First-principles data

Crystal & Functional & Remark & Δ$_r$E for separately adsorbed species [eV] \\
\hline
Cl loss from adsorbed MoOCl$_3$ to give MoOCl$_2$* and Cl* on β-Mo$_2$N(001) with Mo/N termination & r2SCAN+rVV10//rev-vdW-DF2 & this method puts whole depositions too far uphill & 0.20 \\
dissociation of adsorbed NH$_3$ into NH$_2$* and H* on Si-terminated CoSi$_2$(111) & r2SCAN+rVV10//rev-vdW-DF2 & not checked against measurements & -0.49 \\